Within r²SCAN shifted to the HSE06 gap, Mg3Ga2S6 in R3 is found to have an E_onset (direct absorption, α = 1/μm) of 3.70 eV, a calculated onset energy in excess of the band gap E_g of 0.49 eV, an E_onset (direct absorption, α = 10/μm) of 4.38 eV, a direct-transition absorption coefficient α(589 nm) of 0.00 per μm and an ideal solar cell efficiency for a 0.5 μm thick absorber with direct absorption only of 1.5 %.

Within DFT-r2SCAN, Ba4Ag3Zn in Pmm2 is found to have a number of electrons in occupied 5p states per Ba atom of 6.0, a barycentre of the filled part of the Ba 5p band referenced to the Fermi energy of -14.45 eV, a number of electrons in occupied 4d states per Ag atom of 9.9, a barycentre of the filled part of the Ag 4d band referenced to the Fermi energy of -4.97 eV, a number of electrons in occupied 3d states per Zn atom of 10 and a barycentre of the filled part of the Zn 3d band referenced to the Fermi energy of -7.34 eV.

Within DFT-r2SCAN, La5Ni2Pd5 in C2/m is found to have an Im ε_inter at ħω = 3 eV of 13 and an Im ε_inter at ħω = 5 eV of 7.3.

Within GW (G0W0@r²SCAN), SrC2O4·H2O in P-1 is found to have a calculated smallest valence-to-conduction band separation at the same k-point of 7.49 eV, a quasiparticle residue at the top of the valence band of 0.81, a QP renormalization factor Z_CBM of 0.83, a calculated E_g (with SOC) of 7.49 eV and a calculated minimum direct band gap with spin-orbit coupling of 7.49 eV.